Calculated properties

## gas-phase dissociative electron ionization ZrCl$_{3}$(hmds) + e⁻ → ZrCl$_{3}$⁺ + hmds + 2 e⁻, hmds: bis(trimethylsilyl)amido
PBE0-D3(BJ)//ωB97X-D3(BJ) results
remark: not checked against measurements
minimum energy thermochemically required for the reaction at 0 K: 12.39 eV

## electron-impact ionization of the gaseous pyridine adduct of ScCl$_{3}$ with loss of neutral pyridine, giving ScCl$_{3}$⁺ and 2 electrons, py: pyridine
r2SCAN-D4//ωB97X-D3(BJ) results
remark: not checked against measurements
minimum energy thermochemically required for the reaction at 0 K: 12.37 eV

## the gas-phase ion-pair formation e⁻ + AsMe2(OiPr) → AsMe2⁻ + OiPr⁺ (rearranged) + e⁻
CCSD(T)//ωB97X-D3(BJ) results
remark: not checked against measurements
minimum energy thermochemically required for the reaction at 0 K: 8.20 eV

## capture of a free electron by vapor-phase CoCl(CO)$_{3}$ with dissociation to CoCl(CO)$_{2}$⁻ + CO
CCSD(T)//ωB97X-D3(BJ) results
remark: not checked against measurements; some of this molecule's thresholds have a large triples correction; a ground state's spin is unsure
minimum energy thermochemically required for the reaction at 0 K: -1.00 eV

## gas-phase dissociative electron attachment e⁻ + RuH(hfac)(CO)2 → RuH(hfac)(CO)⁻ + CO, hfac: hexafluoroacetylacetonato
B2GP-PLYP-D3(BJ)//ωB97X-D3(BJ) results
remark: not checked against measurements
minimum energy thermochemically required for the reaction at 0 K: -0.02 eV

## the gas-phase dissociative ionization e⁻ + AgCl(PMe3) → Ag(PMe3) + Cl⁺ + 2 e⁻
CCSD(T)//ωB97X-D3(BJ) results
remark: not checked against measurements
minimum energy thermochemically required for the reaction at 0 K: 17.44 eV

## gas-phase dissociative ionization e⁻ + Mo(NtBu)Br → MoBr + NtBu⁺ (rearranged) + 2 e⁻
CCSD(T)//ωB97X-D3(BJ) results
remark: not checked against measurements; some of this molecule's thresholds have a large triples correction
minimum energy thermochemically required for the reaction at 0 K: 11.08 eV

## gas-phase ion-pair formation e⁻ + GeCl(NMe2)2 → GeCl(NMe2)⁻ + NMe2⁺ (rearranged) + e⁻
ωB97M-V//ωB97X-D3(BJ) results
remark: not checked against measurements
minimum energy thermochemically required for the reaction at 0 K: 6.07 eV

## gas-phase dissociative ionization e⁻ + Ta(vinyl)Cl4 → Ta(vinyl)Cl3⁺ + Cl + 2 e⁻
CCSD(T)//ωB97X-D3(BJ) results
remark: not checked against measurements
minimum energy thermochemically required for the reaction at 0 K: 10.57 eV

## gas-phase dissociative electron attachment e⁻ + Mg(NH2)(NHtBu) → Mg(NHtBu) + NH2⁻
PBE0-D3(BJ)//ωB97X-D3(BJ) results
remark: not checked against measurements
minimum energy thermochemically required for the reaction at 0 K: 2.85 eV

## gas-phase ion-pair formation e⁻ + Pt(CO)3(CNMe) → Pt(CO)3⁺ + CNMe⁻ (as loosely held pieces) + e⁻, CNMe: methyl isocyanide
PBE0-D3(BJ)//ωB97X-D3(BJ) results
remark: not checked against measurements
minimum energy thermochemically required for the reaction at 0 K: 9.83 eV

## the gas-phase dissociative electron attachment e⁻ + AlCl2(Me-amd) → AlCl2⁻ + Me-amd, Me-amd: N,N'-dimethylacetamidinato
CCSD(T)//ωB97X-D3(BJ) results
remark: not checked against measurements
minimum energy thermochemically required for the reaction at 0 K: 3.04 eV

## gas-phase ion-pair formation e⁻ + MnCp(CO)2(NCMe) → MnCp(CO)(NCMe)⁻ (rearranged) + CO⁺ + e⁻, NCMe: acetonitrile
PBE0-D3(BJ)//ωB97X-D3(BJ) results
remark: not checked against measurements; the double hybrid and the other functionals disagree; a ground state's spin is unsure
minimum energy thermochemically required for the reaction at 0 K: 14.45 eV

## the gas-phase dissociative ionization e⁻ + CoCp(CO)(CNMe) → Co(CO)(CNMe) + Cp⁺ + 2 e⁻, CNMe: methyl isocyanide
ωB97M-V//ωB97X-D3(BJ) results
remark: not checked against measurements
minimum energy thermochemically required for the reaction at 0 K: 11.47 eV

## gas-phase ion-pair formation e⁻ + MnCp(CO)2(NH3) → MnCp(CO)2⁻ + NH3⁺ + e⁻
PBE0-D3(BJ)//ωB97X-D3(BJ) results
remark: not checked against measurements; the double hybrid and the other functionals disagree
minimum energy thermochemically required for the reaction at 0 K: 9.62 eV

## gas-phase dissociative ionization e⁻ + SnF(hmds) → Sn(hmds) + F⁺ + 2 e⁻, hmds: bis(trimethylsilyl)amido
B2GP-PLYP-D3(BJ)//ωB97X-D3(BJ) results
remark: not checked against measurements
minimum energy thermochemically required for the reaction at 0 K: 22.60 eV